formula & space group & system & theory & remark & result \\
\hline
Sr$_{2}$ZrSnO$_{6}$ & P4/mcc & - & DFT-PBE & - & electron band mass 0.42 m_e \\
ZrPtS$_{4}$ & C2/m & -1.6% uniaxial strain along [001] & PET-OMAD-S+D3(BJ) (machine-learned potential) & without LO-TO splitting & highest-frequency Γ mode without LO–TO splitting 355 1/cm \\